{"compound": "Sr2SiS4", "space_group": "P2_1/m", "method": "r2SCAN+rVV10", "shear modulus G [GPa]": 21, "Young's modulus [GPa]": 54}
{"compound": "Ga2ZrI6", "space_group": "R-3", "method": "r2SCAN+D4", "shear modulus G [GPa]": 7, "Young's modulus [GPa]": 18}